Simulation summary

LDA on r²SCAN+rVV10 geometries predicts that a free-standing (100) film of 6 cation layers cut from monoclinic (P21/c) HfO2 (with 3 H2O taken up on each face per 27 Å² cell) (remark: not checked against measurements; some molecules are loosely bound and turn easily; sensitive to the arrangement of H) has an absolute vacuum-level difference between the two surfaces of 1.26 eV.

r²SCAN on r²SCAN+rVV10 geometries gives a free-standing (010) slab of polar orthorhombic (Pca21) ZrO$_2$ with 6 cation layers (polar axis c, with 1 HCl taken up on each face per 27 Å² cell) (remark: not checked against measurements; sensitive to the arrangement of H) an absolute vacuum-level difference between the two surfaces of 0.00 eV.